[r²SCAN on HSE06 geometries] m-HfO2, Tc on Hf's site, charge 0, spin 3/2, about C1 symmetry, nucleus: O with 1 Tc at 1.93 Å and 2 Hf at 2.06 to 2.16 Å, 1.93 Å from the atom with the most spin: quadrupole coupling eQVzz/h of ¹⁷O = -3.17 MHz, net spin on the atom (in its Voronoi cell) = 0.124 electrons
[r²SCAN on HSE06 geometries] α-Al2O3 (space group R-3c), Cl_O–Ge_Al center, charge +1, spin 1/2, about C1 symmetry, nucleus: O with 3 Al at 1.85 to 2.01 Å and 1 Ge at 2.18 Å, 2.18 Å from the atom with the most spin (remark: this charge is never the stable one; the sign means little, as η is near 1): quadrupole coupling eQVzz/h of ¹⁷O = -1.82 MHz
[r²SCAN on HSE06 geometries] monoclinic ZrO2, Si_Zr–V_O center, charge +1, spin 1/2, on the O site with 3 Zr at a mean 2.09 Å, about C1 symmetry, nucleus: O with 3 Zr at 2.05 to 2.13 Å, 3.49 Å from the atom with the most spin (remark: this charge is never the stable one): quadrupole coupling eQVzz/h of ¹⁷O = 0.80 MHz, net spin on the atom (in its Voronoi cell) = 0.049 electrons